tetragonal MnSn2 (space group No. 140), ruthenium substituting for manganese (Ru_Mn), dopant: Ru, 25%
functional: DFT (PBEsol)
density of states N(E) averaged over approximately EF ± 0.4 eV: 0.555 states/eV per atom
degree of spin polarisation around EF: -24.73 %
total spin moment ms of the cell: 7.091 μB
maximum site-projected spin moment: 3.092 μB